Relaxed structures from a DFT study of these cases:
- a 2-atom Re cluster on bare rutile TiO2(110)
- a single Re adatom on bare rutile TiO2(110)
- a 3-atom Re cluster on bare rutile TiO2(110)
- a 4-atom Re cluster on bare rutile TiO2(110)
- a 5-atom Re cluster on bare rutile TiO2(110)
- a 6-atom Re cluster on bare rutile TiO2(110)

They can include metastable forms and reference structures, such as a clean host or a free molecule. Learned potentials proposed many of the starting structures, and made any amorphous part.

A slab (H12O78Re3Ti36, net moment 2 μB), relaxed in r2SCAN+rVV10 with the first 54 atoms held:
129
Lattice="10.9719 0 0 3.3121 10.4601 0 0 0 28.6" pbc="T T F"
H 0.693 0.504 2
H 3.074 2.247 2
H 5.455 3.991 2
H 7.836 5.734 2
H 10.216 7.477 2
H 12.597 9.221 2
H 6.2 1.511 2.433
O 2.484 1.582 2.391
O 4.865 3.325 2.391
H 8.581 3.255 2.433
H 10.962 4.998 2.433
O 7.245 5.068 2.391
H 2.371 6.741 2.433
O 9.626 6.812 2.391
H 4.751 8.485 2.433
O 12.007 8.555 2.391
H 7.132 10.228 2.433
O 3.415 10.298 2.391
O 6.676 0.872 3.001
O 9.057 2.615 3.001
O 11.438 4.358 3.001
O 2.846 6.102 3.001
O 5.227 7.845 3.001
O 7.608 9.588 3.001
Ti 0 0 4.27
Ti 5.486 0 4.27
O 9.032 0.152 4.27
O 4.321 1.591 4.27
Ti 2.381 1.743 4.27
Ti 7.867 1.743 4.27
O 11.413 1.895 4.27
O 6.701 3.335 4.27
Ti 4.761 3.487 4.27
Ti 10.247 3.487 4.27
O 2.821 3.639 4.27
O 9.082 5.078 4.27
Ti 1.656 5.23 4.27
Ti 7.142 5.23 4.27
O 5.202 5.382 4.27
O 11.463 6.822 4.27
Ti 4.037 6.973 4.27
Ti 9.523 6.973 4.27
O 7.583 7.125 4.27
O 2.871 8.565 4.27
Ti 6.417 8.717 4.27
Ti 11.903 8.717 4.27
O 9.964 8.869 4.27
O 5.252 10.308 4.27
O 6.676 0.872 5.538
O 9.057 2.615 5.538
O 11.438 4.358 5.538
O 2.846 6.102 5.538
O 5.227 7.845 5.538
O 7.608 9.588 5.538
O 2.405 1.735 6.31
O 4.777 3.472 6.31
O 7.163 5.22 6.298
O 9.567 6.98 6.308
O 11.898 8.687 6.305
O 3.332 10.448 6.298
Ti 1.179 0.842 7.444
Ti 6.001 4.373 7.442
Ti 6.703 0.876 7.545
O 11.013 2.435 7.537
Ti 3.592 2.605 7.471
O 7.129 2.777 7.548
O 2.432 4.181 7.544
Ti 11.441 4.333 7.546
O 4.817 5.933 7.536
Ti 2.878 6.098 7.545
Ti 8.417 6.142 7.465
Ti 13.046 9.532 7.457
Ti 7.605 9.57 7.546
O 5.665 9.739 7.548
O 8.633 0.713 7.553
O 4.738 1.032 7.556
O 9.51 4.499 7.566
O 11.899 6.237 7.601
O 7.178 7.682 7.554
O 3.304 7.989 7.566
O 9.556 9.436 7.59
Ti 9.07 2.607 7.723
Ti 5.24 7.836 7.723
Ti 10.73 7.833 7.67
O 9.486 6.93 8.817
O 11.97 8.749 8.81
O 0.048 0.02 8.851
O 2.394 1.737 8.867
O 4.775 3.481 8.867
O 7.121 5.199 8.851
O 6.692 0.976 9.521
O 11.456 4.23 9.521
O 2.975 6.051 9.521
O 7.516 9.61 9.521
O 9.073 2.603 9.608
O 5.245 7.831 9.608
O 11.492 6.806 10.522
O 9.979 8.872 10.523
Ti 0.057 0.02 10.63
Ti 5.445 0.069 10.588
Ti 2.392 1.731 10.648
Ti 4.781 3.48 10.648
Ti 1.731 5.141 10.588
Ti 7.119 5.191 10.631
Ti 9.478 6.919 10.805
Ti 11.985 8.754 10.783
O 9.162 0.179 10.945
O 8.982 5.028 10.944
O 2.958 8.65 10.939
O 4.314 1.61 10.998
O 6.652 3.308 11.048
O 2.859 3.597 11.003
O 7.526 7.016 10.95
O 5.303 10.354 11.046
Ti 7.901 1.702 11.059
O 11.493 1.9 11.051
Ti 10.237 3.503 11.052
O 5.183 5.314 11.053
Ti 4.03 6.989 11.059
Ti 6.451 8.673 11.053
O 6.763 0.505 12.047
O 11.373 4.71 12.043
O 2.544 6.267 12.047
O 7.944 9.393 12.043
O 9.071 2.603 12.135
O 5.24 7.835 12.135
Re 11.487 6.774 12.566
Re 9.946 8.877 12.567
Re 10.593 7.734 14.454

A slab (H12O78Re3Ti36, net moment 1 μB), relaxed in PBEsol with the first 54 atoms held:
129
Lattice="10.9719 0 0 3.3121 10.4601 0 0 0 28.6" pbc="T T F"
H 0.693 0.504 2
H 3.074 2.247 2
H 5.455 3.991 2
H 7.836 5.734 2
H 10.216 7.477 2
H 12.597 9.221 2
H 6.2 1.511 2.433
O 2.484 1.582 2.391
O 4.865 3.325 2.391
H 8.581 3.255 2.433
H 10.962 4.998 2.433
O 7.245 5.068 2.391
H 2.371 6.741 2.433
O 9.626 6.812 2.391
H 4.751 8.485 2.433
O 12.007 8.555 2.391
H 7.132 10.228 2.433
O 3.415 10.298 2.391
O 6.676 0.872 3.001
O 9.057 2.615 3.001
O 11.438 4.358 3.001
O 2.846 6.102 3.001
O 5.227 7.845 3.001
O 7.608 9.588 3.001
Ti 0 0 4.27
Ti 5.486 0 4.27
O 9.032 0.152 4.27
O 4.321 1.591 4.27
Ti 2.381 1.743 4.27
Ti 7.867 1.743 4.27
O 11.413 1.895 4.27
O 6.701 3.335 4.27
Ti 4.761 3.487 4.27
Ti 10.247 3.487 4.27
O 2.821 3.639 4.27
O 9.082 5.078 4.27
Ti 1.656 5.23 4.27
Ti 7.142 5.23 4.27
O 5.202 5.382 4.27
O 11.463 6.822 4.27
Ti 4.037 6.973 4.27
Ti 9.523 6.973 4.27
O 7.583 7.125 4.27
O 2.871 8.565 4.27
Ti 6.417 8.717 4.27
Ti 11.903 8.717 4.27
O 9.964 8.869 4.27
O 5.252 10.308 4.27
O 6.676 0.872 5.538
O 9.057 2.615 5.538
O 11.438 4.358 5.538
O 2.846 6.102 5.538
O 5.227 7.845 5.538
O 7.608 9.588 5.538
O 2.404 1.727 6.301
O 4.802 3.48 6.294
O 7.191 5.227 6.317
O 9.514 6.941 6.302
O 11.925 8.691 6.287
O 3.34 10.447 6.301
Ti 3.657 2.605 7.427
Ti 13.118 9.501 7.432
O 8.627 0.688 7.505
Ti 1.246 0.82 7.462
O 11.028 2.436 7.519
O 2.438 4.187 7.505
Ti 11.491 4.334 7.544
Ti 6.067 4.385 7.504
O 4.794 5.935 7.542
Ti 10.661 7.769 7.459
Ti 6.712 0.85 7.64
O 4.757 1.035 7.551
Ti 9.1 2.549 7.587
O 7.138 2.756 7.576
O 9.52 4.484 7.597
O 11.893 6.238 7.55
O 7.188 7.694 7.585
Ti 5.275 7.79 7.632
O 3.293 7.993 7.561
O 9.567 9.431 7.552
O 5.671 9.741 7.556
Ti 8.373 6.039 7.681
Ti 2.868 6.069 7.704
Ti 7.638 9.568 7.699
O 2.404 1.73 8.846
O 4.739 3.475 8.834
O 7.096 5.232 8.846
O 9.593 6.978 8.811
O 11.935 8.747 8.817
O 3.33 10.458 8.842
O 9.107 2.453 9.502
O 11.59 4.29 9.483
O 5.215 7.837 9.53
O 6.703 0.862 9.566
O 2.849 6.057 9.561
O 7.604 9.655 9.553
O 9.131 4.964 10.479
Ti 2.428 1.706 10.629
Ti 10.381 3.402 10.598
Ti 4.749 3.486 10.621
Ti 11.915 8.77 10.599
Ti 3.338 10.427 10.628
O 7.658 7.169 10.693
Ti 9.724 6.827 10.799
Ti 5.581 0.031 10.943
O 6.631 3.303 10.921
Ti 7.127 5.167 10.938
O 11.605 6.915 10.929
Ti 6.326 8.688 10.895
O 10.06 8.868 10.911
O 9.121 0.158 11.037
O 4.305 1.578 11.002
Ti 7.902 1.756 11.014
O 11.471 1.842 10.978
O 2.826 3.553 11.04
Ti 1.681 5.201 11.048
O 5.134 5.279 10.992
Ti 4.013 6.931 11.012
O 2.876 8.61 10.958
O 5.251 10.336 11.015
O 11.214 4.479 12.009
O 6.72 0.873 12.086
O 9.006 2.904 12.054
O 2.839 6.072 12.124
O 5.21 7.822 12.067
O 7.75 9.445 12.205
Re 9.019 4.888 12.566
Re 8.139 7.568 12.551
Re 7.234 5.799 13.631

A slab (H12O78Re3Ti36, net moment 1 μB), relaxed in rev-vdW-DF2 with the first 54 atoms held:
129
Lattice="10.9719 0 0 3.3121 10.4601 0 0 0 28.6" pbc="T T F"
H 0.693 0.504 2
H 3.074 2.247 2
H 5.455 3.991 2
H 7.836 5.734 2
H 10.216 7.477 2
H 12.597 9.221 2
H 6.2 1.511 2.433
O 2.484 1.582 2.391
O 4.865 3.325 2.391
H 8.581 3.255 2.433
H 10.962 4.998 2.433
O 7.245 5.068 2.391
H 2.371 6.741 2.433
O 9.626 6.812 2.391
H 4.751 8.485 2.433
O 12.007 8.555 2.391
H 7.132 10.228 2.433
O 3.415 10.298 2.391
O 6.676 0.872 3.001
O 9.057 2.615 3.001
O 11.438 4.358 3.001
O 2.846 6.102 3.001
O 5.227 7.845 3.001
O 7.608 9.588 3.001
Ti 0 0 4.27
Ti 5.486 0 4.27
O 9.032 0.152 4.27
O 4.321 1.591 4.27
Ti 2.381 1.743 4.27
Ti 7.867 1.743 4.27
O 11.413 1.895 4.27
O 6.701 3.335 4.27
Ti 4.761 3.487 4.27
Ti 10.247 3.487 4.27
O 2.821 3.639 4.27
O 9.082 5.078 4.27
Ti 1.656 5.23 4.27
Ti 7.142 5.23 4.27
O 5.202 5.382 4.27
O 11.463 6.822 4.27
Ti 4.037 6.973 4.27
Ti 9.523 6.973 4.27
O 7.583 7.125 4.27
O 2.871 8.565 4.27
Ti 6.417 8.717 4.27
Ti 11.903 8.717 4.27
O 9.964 8.869 4.27
O 5.252 10.308 4.27
O 6.676 0.872 5.538
O 9.057 2.615 5.538
O 11.438 4.358 5.538
O 2.846 6.102 5.538
O 5.227 7.845 5.538
O 7.608 9.588 5.538
O 2.407 1.725 6.313
O 4.804 3.479 6.307
O 7.188 5.229 6.333
O 9.515 6.942 6.317
O 11.923 8.687 6.299
O 3.342 10.444 6.312
Ti 3.633 2.64 7.447
Ti 13.087 9.535 7.45
O 8.629 0.684 7.523
Ti 1.219 0.855 7.484
O 11.03 2.433 7.536
O 2.44 4.186 7.526
Ti 6.047 4.416 7.528
Ti 10.637 7.796 7.486
O 4.757 1.035 7.576
Ti 9.079 2.573 7.604
O 7.137 2.757 7.595
Ti 11.471 4.361 7.557
O 9.52 4.484 7.616
O 4.794 5.935 7.568
O 11.892 6.239 7.576
O 7.187 7.691 7.609
O 3.292 7.993 7.586
O 9.568 9.431 7.577
O 5.671 9.741 7.578
Ti 6.689 0.869 7.675
Ti 2.858 6.093 7.747
Ti 8.347 6.075 7.712
Ti 5.252 7.821 7.652
Ti 7.617 9.588 7.73
O 11.937 8.743 8.85
O 0.017 0 8.877
O 2.401 1.732 8.88
O 4.739 3.476 8.869
O 7.097 5.232 8.886
O 9.582 6.987 8.852
O 9.107 2.449 9.53
O 11.592 4.289 9.517
O 6.704 0.859 9.608
O 2.851 6.06 9.607
O 5.216 7.842 9.569
O 7.604 9.648 9.592
O 9.141 4.962 10.521
Ti 10.375 3.407 10.622
Ti 11.914 8.76 10.64
Ti 2.424 1.712 10.672
Ti 4.754 3.486 10.663
Ti 3.335 10.429 10.67
O 7.639 7.161 10.77
Ti 9.703 6.836 10.868
Ti 6.318 8.691 10.935
O 10.057 8.872 10.943
Ti 5.577 0.025 11.006
O 11.468 1.844 11.027
O 6.637 3.301 10.969
Ti 7.141 5.163 11.001
O 5.138 5.284 11.046
O 11.596 6.907 10.983
O 2.879 8.606 11.003
O 9.116 0.153 11.086
O 4.305 1.578 11.053
Ti 7.905 1.749 11.071
O 2.828 3.559 11.09
Ti 1.677 5.197 11.113
Ti 4.012 6.929 11.077
O 5.252 10.338 11.069
O 9.011 2.89 12.112
O 11.225 4.462 12.075
O 5.213 7.829 12.131
O 6.718 0.871 12.156
O 2.837 6.076 12.201
O 7.748 9.435 12.271
Re 9.028 4.883 12.653
Re 8.125 7.549 12.656
Re 7.251 5.765 13.762

A slab (H12O78Re3Ti36, net moment 0.9 μB), relaxed in PBEsol with the first 54 atoms held:
129
Lattice="10.9719 0 0 3.3121 10.4601 0 0 0 28.6" pbc="T T F"
H 0.693 0.504 2
H 3.074 2.247 2
H 5.455 3.991 2
H 7.836 5.734 2
H 10.216 7.477 2
H 12.597 9.221 2
H 6.2 1.511 2.433
O 2.484 1.582 2.391
O 4.865 3.325 2.391
H 8.581 3.255 2.433
H 10.962 4.998 2.433
O 7.245 5.068 2.391
H 2.371 6.741 2.433
O 9.626 6.812 2.391
H 4.751 8.485 2.433
O 12.007 8.555 2.391
H 7.132 10.228 2.433
O 3.415 10.298 2.391
O 6.676 0.872 3.001
O 9.057 2.615 3.001
O 11.438 4.358 3.001
O 2.846 6.102 3.001
O 5.227 7.845 3.001
O 7.608 9.588 3.001
Ti 0 0 4.27
Ti 5.486 0 4.27
O 9.032 0.152 4.27
O 4.321 1.591 4.27
Ti 2.381 1.743 4.27
Ti 7.867 1.743 4.27
O 11.413 1.895 4.27
O 6.701 3.335 4.27
Ti 4.761 3.487 4.27
Ti 10.247 3.487 4.27
O 2.821 3.639 4.27
O 9.082 5.078 4.27
Ti 1.656 5.23 4.27
Ti 7.142 5.23 4.27
O 5.202 5.382 4.27
O 11.463 6.822 4.27
Ti 4.037 6.973 4.27
Ti 9.523 6.973 4.27
O 7.583 7.125 4.27
O 2.871 8.565 4.27
Ti 6.417 8.717 4.27
Ti 11.903 8.717 4.27
O 9.964 8.869 4.27
O 5.252 10.308 4.27
O 6.676 0.872 5.538
O 9.057 2.615 5.538
O 11.438 4.358 5.538
O 2.846 6.102 5.538
O 5.227 7.845 5.538
O 7.608 9.588 5.538
O 0.05 0.008 6.307
O 2.374 1.709 6.307
O 4.777 3.473 6.295
O 7.166 5.223 6.309
O 9.539 6.961 6.309
O 11.927 8.708 6.293
Ti 5.951 4.303 7.447
Ti 10.786 7.845 7.444
Ti 3.53 2.533 7.46
O 7.113 2.763 7.533
O 9.503 4.519 7.546
O 4.8 5.922 7.524
Ti 8.37 6.072 7.468
O 11.896 6.264 7.54
O 7.195 7.67 7.535
O 9.582 9.424 7.531
Ti 13.204 9.617 7.467
O 8.626 0.715 7.55
O 4.757 1.012 7.563
O 11.004 2.466 7.584
Ti 9.069 2.584 7.564
O 2.421 4.203 7.551
Ti 11.479 4.349 7.573
Ti 5.248 7.806 7.564
O 3.305 7.98 7.563
Ti 7.653 9.568 7.573
O 5.693 9.719 7.598
Ti 1.224 0.84 7.702
Ti 6.7 0.85 7.731
Ti 2.876 6.084 7.731
O 2.452 1.777 8.814
O 4.81 3.506 8.844
O 11.883 8.686 8.844
O 14.238 10.407 8.82
O 7.157 5.224 8.858
O 9.536 6.967 8.86
O 8.955 2.648 9.5
O 11.455 4.473 9.51
O 5.256 7.701 9.503
O 7.748 9.532 9.513
O 6.704 0.859 9.596
O 2.869 6.094 9.596
O 11.409 1.911 10.478
O 5.289 10.269 10.477
Ti 4.801 3.493 10.632
Ti 10.2 3.548 10.596
Ti 7.147 5.213 10.646
Ti 9.544 6.968 10.646
Ti 6.483 8.623 10.599
Ti 11.892 8.686 10.631
Ti 2.428 1.757 10.81
Ti 14.261 10.421 10.835
O 4.403 1.672 10.94
O 2.947 3.661 10.948
O 2.775 8.511 10.948
O 8.975 0.045 10.955
Ti 7.89 1.694 11.041
O 6.752 3.381 11.045
O 9.077 5.096 10.999
O 11.415 6.795 11.04
Ti 4.02 6.981 11.041
O 7.621 7.084 11.007
O 9.947 8.8 11.046
Ti 5.471 0.007 11.063
Ti 1.681 5.185 11.062
O 5.283 5.384 11.051
O 9.397 2.412 12.022
O 5.156 8.202 12.024
O 6.689 0.862 12.125
O 11.543 4.009 12.052
O 2.861 6.089 12.126
O 7.327 9.766 12.054
Re 11.38 1.923 12.547
Re 5.289 10.24 12.547
Re 0.717 0.504 14.298

A slab (H12O78Re3Ti36, net moment 1 μB), relaxed in rev-vdW-DF2 with the first 54 atoms held:
129
Lattice="10.9719 0 0 3.3121 10.4601 0 0 0 28.6" pbc="T T F"
H 0.693 0.504 2
H 3.074 2.247 2
H 5.455 3.991 2
H 7.836 5.734 2
H 10.216 7.477 2
H 12.597 9.221 2
H 6.2 1.511 2.433
O 2.484 1.582 2.391
O 4.865 3.325 2.391
H 8.581 3.255 2.433
H 10.962 4.998 2.433
O 7.245 5.068 2.391
H 2.371 6.741 2.433
O 9.626 6.812 2.391
H 4.751 8.485 2.433
O 12.007 8.555 2.391
H 7.132 10.228 2.433
O 3.415 10.298 2.391
O 6.676 0.872 3.001
O 9.057 2.615 3.001
O 11.438 4.358 3.001
O 2.846 6.102 3.001
O 5.227 7.845 3.001
O 7.608 9.588 3.001
Ti 0 0 4.27
Ti 5.486 0 4.27
O 9.032 0.152 4.27
O 4.321 1.591 4.27
Ti 2.381 1.743 4.27
Ti 7.867 1.743 4.27
O 11.413 1.895 4.27
O 6.701 3.335 4.27
Ti 4.761 3.487 4.27
Ti 10.247 3.487 4.27
O 2.821 3.639 4.27
O 9.082 5.078 4.27
Ti 1.656 5.23 4.27
Ti 7.142 5.23 4.27
O 5.202 5.382 4.27
O 11.463 6.822 4.27
Ti 4.037 6.973 4.27
Ti 9.523 6.973 4.27
O 7.583 7.125 4.27
O 2.871 8.565 4.27
Ti 6.417 8.717 4.27
Ti 11.903 8.717 4.27
O 9.964 8.869 4.27
O 5.252 10.308 4.27
O 6.676 0.872 5.538
O 9.057 2.615 5.538
O 11.438 4.358 5.538
O 2.846 6.102 5.538
O 5.227 7.845 5.538
O 7.608 9.588 5.538
O 0.045 0.009 6.319
O 2.374 1.714 6.32
O 4.777 3.47 6.305
O 7.166 5.22 6.319
O 9.541 6.959 6.318
O 11.929 8.708 6.304
Ti 3.508 2.561 7.486
Ti 5.926 4.333 7.466
O 4.8 5.92 7.544
Ti 8.343 6.106 7.489
O 7.195 7.669 7.549
Ti 10.765 7.877 7.462
O 9.583 9.423 7.549
Ti 13.185 9.646 7.493
O 8.625 0.712 7.575
O 4.758 1.014 7.59
O 11.005 2.465 7.605
Ti 9.051 2.611 7.583
O 7.112 2.762 7.559
O 2.422 4.202 7.577
Ti 11.457 4.374 7.593
O 9.503 4.518 7.562
O 11.897 6.265 7.563
Ti 5.226 7.831 7.582
O 3.302 7.981 7.587
Ti 7.636 9.596 7.593
O 5.691 9.722 7.614
Ti 1.2 0.874 7.726
Ti 6.692 0.871 7.777
Ti 2.859 6.098 7.777
O 2.449 1.777 8.852
O 4.811 3.507 8.877
O 7.158 5.224 8.89
O 9.535 6.965 8.892
O 11.882 8.684 8.877
O 14.24 10.411 8.858
O 8.958 2.65 9.536
O 11.452 4.469 9.546
O 5.256 7.706 9.534
O 7.742 9.534 9.544
O 6.7 0.863 9.643
O 2.871 6.093 9.643
O 11.409 1.915 10.54
O 5.292 10.267 10.537
Ti 10.204 3.541 10.639
Ti 6.478 8.63 10.637
Ti 4.8 3.492 10.674
Ti 7.151 5.215 10.687
Ti 9.541 6.965 10.687
Ti 11.893 8.686 10.672
Ti 2.428 1.754 10.873
Ti 14.263 10.422 10.893
O 8.974 0.047 11.005
O 4.404 1.668 10.984
O 2.943 3.664 10.992
O 2.777 8.51 10.997
Ti 5.476 -0.001 11.129
Ti 7.889 1.701 11.107
O 6.751 3.378 11.092
O 9.077 5.095 11.051
Ti 1.675 5.189 11.13
O 5.281 5.386 11.096
O 11.416 6.796 11.093
Ti 4.025 6.976 11.107
O 7.619 7.086 11.054
O 9.947 8.802 11.097
O 9.383 2.422 12.091
O 11.533 4.025 12.12
O 5.163 8.184 12.089
O 7.341 9.751 12.119
O 6.69 0.861 12.203
O 2.861 6.09 12.203
Re 11.38 1.919 12.636
Re 5.287 10.238 12.635
Re 0.693 0.483 14.394

A slab (H12O78Re4Ti36, net moment 2 μB), relaxed in r2SCAN+rVV10 with the first 54 atoms held:
130
Lattice="10.9719 0 0 3.3121 10.4601 0 0 0 28.6" pbc="T T F"
H 0.693 0.504 2
H 3.074 2.247 2
H 5.455 3.991 2
H 7.836 5.734 2
H 10.216 7.477 2
H 12.597 9.221 2
H 6.2 1.511 2.433
O 2.484 1.582 2.391
O 4.865 3.325 2.391
H 8.581 3.255 2.433
H 10.962 4.998 2.433
O 7.245 5.068 2.391
H 2.371 6.741 2.433
O 9.626 6.812 2.391
H 4.751 8.485 2.433
O 12.007 8.555 2.391
H 7.132 10.228 2.433
O 3.415 10.298 2.391
O 6.676 0.872 3.001
O 9.057 2.615 3.001
O 11.438 4.358 3.001
O 2.846 6.102 3.001
O 5.227 7.845 3.001
O 7.608 9.588 3.001
Ti 0 0 4.27
Ti 5.486 0 4.27
O 9.032 0.152 4.27
O 4.321 1.591 4.27
Ti 2.381 1.743 4.27
Ti 7.867 1.743 4.27
O 11.413 1.895 4.27
O 6.701 3.335 4.27
Ti 4.761 3.487 4.27
Ti 10.247 3.487 4.27
O 2.821 3.639 4.27
O 9.082 5.078 4.27
Ti 1.656 5.23 4.27
Ti 7.142 5.23 4.27
O 5.202 5.382 4.27
O 11.463 6.822 4.27
Ti 4.037 6.973 4.27
Ti 9.523 6.973 4.27
O 7.583 7.125 4.27
O 2.871 8.565 4.27
Ti 6.417 8.717 4.27
Ti 11.903 8.717 4.27
O 9.964 8.869 4.27
O 5.252 10.308 4.27
O 6.676 0.872 5.538
O 9.057 2.615 5.538
O 11.438 4.358 5.538
O 2.846 6.102 5.538
O 5.227 7.845 5.538
O 7.608 9.588 5.538
O 2.386 1.704 6.293
O 4.802 3.453 6.299
O 7.169 5.203 6.314
O 9.556 6.949 6.315
O 11.939 8.691 6.305
O 3.369 10.444 6.303
Ti 3.527 2.553 7.449
Ti 10.779 7.84 7.449
O 8.632 0.707 7.511
O 2.417 4.188 7.529
Ti 5.951 4.311 7.453
O 4.806 5.914 7.501
Ti 8.358 6.083 7.469
O 7.202 7.662 7.532
Ti 5.236 7.812 7.535
O 9.577 9.408 7.516
Ti 7.647 9.571 7.537
Ti 13.183 9.625 7.471
Ti 1.212 0.853 7.645
O 4.771 1.004 7.582
O 11.017 2.464 7.564
Ti 9.07 2.587 7.574
O 7.119 2.75 7.595
Ti 11.453 4.348 7.573
O 9.503 4.498 7.556
O 11.907 6.262 7.576
O 3.309 7.979 7.599
O 5.691 9.704 7.606
Ti 6.702 0.836 7.679
Ti 2.878 6.066 7.671
O 10.905 0.025 8.809
O 2.463 1.75 8.784
O 4.759 3.543 8.861
O 7.166 5.214 8.87
O 9.548 6.945 8.872
O 11.869 8.744 8.866
O 9.044 2.574 9.546
O 11.441 4.421 9.534
O 5.295 7.625 9.512
O 7.769 9.49 9.522
O 6.775 0.77 9.598
O 2.904 6.003 9.587
O 5.308 10.137 10.435
O 11.581 1.972 10.617
Ti 4.767 3.523 10.641
Ti 7.194 5.161 10.649
Ti 9.588 6.888 10.65
Ti 6.527 8.546 10.567
Ti 11.907 8.682 10.645
Ti 2.623 1.505 10.735
Ti 10.299 3.429 10.676
O 4.51 1.64 10.847
O 2.829 8.484 10.83
Ti 3.388 10.358 10.8
Ti 7.784 1.664 11.008
O 6.729 3.33 11.008
O 9.101 5.038 10.99
Ti 1.755 5.237 11.003
O 11.477 6.805 11.014
Ti 4.081 6.974 11.043
O 7.66 7.034 11.013
O 2.921 3.566 11.129
O 5.315 5.351 11.075
O 9.958 8.743 11.074
Ti 8.795 10.367 11.078
O 12.322 10.457 11.228
O 5.198 8.114 12.042
O 7.313 9.734 12.038
O 6.653 0.825 12.149
O 9.217 2.386 12.113
O 11.514 4.207 12.105
O 2.889 6.101 12.122
Re 1.359 2.433 12.636
Re 5.234 10.183 12.629
Re 10.332 0.928 12.928
Re 1.159 0.895 14.443

A slab (H12O78Re4Ti36, net moment 3.2 μB), relaxed in r2SCAN+rVV10 with the first 54 atoms held:
130
Lattice="10.9719 0 0 3.3121 10.4601 0 0 0 28.6" pbc="T T F"
H 0.693 0.504 2
H 3.074 2.247 2
H 5.455 3.991 2
H 7.836 5.734 2
H 10.216 7.477 2
H 12.597 9.221 2
H 6.2 1.511 2.433
O 2.484 1.582 2.391
O 4.865 3.325 2.391
H 8.581 3.255 2.433
H 10.962 4.998 2.433
O 7.245 5.068 2.391
H 2.371 6.741 2.433
O 9.626 6.812 2.391
H 4.751 8.485 2.433
O 12.007 8.555 2.391
H 7.132 10.228 2.433
O 3.415 10.298 2.391
O 6.676 0.872 3.001
O 9.057 2.615 3.001
O 11.438 4.358 3.001
O 2.846 6.102 3.001
O 5.227 7.845 3.001
O 7.608 9.588 3.001
Ti 0 0 4.27
Ti 5.486 0 4.27
O 9.032 0.152 4.27
O 4.321 1.591 4.27
Ti 2.381 1.743 4.27
Ti 7.867 1.743 4.27
O 11.413 1.895 4.27
O 6.701 3.335 4.27
Ti 4.761 3.487 4.27
Ti 10.247 3.487 4.27
O 2.821 3.639 4.27
O 9.082 5.078 4.27
Ti 1.656 5.23 4.27
Ti 7.142 5.23 4.27
O 5.202 5.382 4.27
O 11.463 6.822 4.27
Ti 4.037 6.973 4.27
Ti 9.523 6.973 4.27
O 7.583 7.125 4.27
O 2.871 8.565 4.27
Ti 6.417 8.717 4.27
Ti 11.903 8.717 4.27
O 9.964 8.869 4.27
O 5.252 10.308 4.27
O 6.676 0.872 5.538
O 9.057 2.615 5.538
O 11.438 4.358 5.538
O 2.846 6.102 5.538
O 5.227 7.845 5.538
O 7.608 9.588 5.538
O 2.418 1.718 6.299
O 4.786 3.462 6.314
O 7.173 5.21 6.314
O 9.551 6.94 6.299
O 11.961 8.711 6.295
O 3.316 10.415 6.296
Ti 1.149 0.809 7.446
Ti 10.799 7.88 7.445
O 11.012 2.45 7.515
Ti 3.573 2.568 7.458
O 2.428 4.176 7.51
Ti 5.977 4.34 7.465
O 4.817 5.918 7.532
Ti 2.857 6.07 7.538
Ti 8.391 6.099 7.458
O 7.199 7.669 7.51
Ti 5.264 7.83 7.537
O 9.566 9.425 7.514
O 8.626 0.716 7.566
Ti 6.689 0.855 7.57
O 4.731 1.006 7.579
Ti 9.082 2.611 7.572
O 7.127 2.762 7.552
O 9.525 4.517 7.578
O 11.894 6.226 7.583
O 3.316 7.968 7.608
O 5.7 9.724 7.583
Ti 11.473 4.326 7.664
Ti 7.638 9.555 7.664
Ti 13.114 9.577 7.657
O 0.066 0.046 8.786
O 11.852 8.678 8.786
O 2.377 1.799 8.866
O 4.787 3.464 8.867
O 7.168 5.207 8.868
O 9.483 7.003 8.866
O 6.624 0.866 9.534
O 9.086 2.672 9.533
O 2.904 5.907 9.516
O 5.406 7.738 9.516
O 11.497 4.249 9.594
O 7.705 9.504 9.595
O 2.974 8.436 10.428
O 9.066 0.122 10.494
Ti 7.952 1.638 10.646
Ti 2.403 1.764 10.647
Ti 4.834 3.411 10.649
Ti 7.204 5.146 10.649
Ti 4.16 6.818 10.57
Ti 9.508 6.966 10.647
O 11.399 6.717 10.839
Ti 12.01 8.544 10.762
Ti 3.458 10.313 10.761
O 5.383 10.347 10.84
O 4.336 1.586 11.018
O 6.732 3.304 10.976
Ti 10.354 3.534 10.999
O 9.094 5.07 11.018
O 5.277 5.291 11.005
Ti 8.732 10.382 10.998
O 2.941 3.615 11.073
Ti 1.731 5.229 11.061
O 7.58 7.012 11.072
Ti 6.409 8.653 11.061
O 11.534 1.852 11.198
O 9.979 8.747 11.2
O 2.815 6.407 12.038
O 4.955 7.975 12.037
O 6.842 0.709 12.099
O 9.171 2.417 12.098
O 11.485 4.375 12.134
O 7.589 9.556 12.134
Re 2.914 8.516 12.611
Re 10.123 0.819 12.829
Re 11.386 9.777 12.833
Re 13.092 9.602 14.459
